According to r2SCAN+rVV10, TlGaAs2 [Pmc2_1] has a net magnetization of 0.00 μB/atom.
At the r2SCAN meta-GGA level, MgBC [P6_3/mmc] shows a net magnetization of 0.00 μB/atom.